First-principles data

At the TASK level, an O dangling bond (backed by one Si) near the interface of SiO2 on the polar faces of 4H-SiC (3.3 Å into the amorphous SiO2 from interface 1, the Si face, (0001), of 4H-SiC against SiO2) (remark: one site in one model; the same calculation in HSE06 missed its lab check) shows an Et − Ev (0/-1), 4H-SiC of 0.44 eV.